Computed values

Compound & Space group & Method & V/N [Å³ per atom] \\
\hline
Zr2TiTl & P4/mmm & r2SCAN & 21.5 \\
CdMnO2 & C2/m & r2SCAN+U & 12.1 \\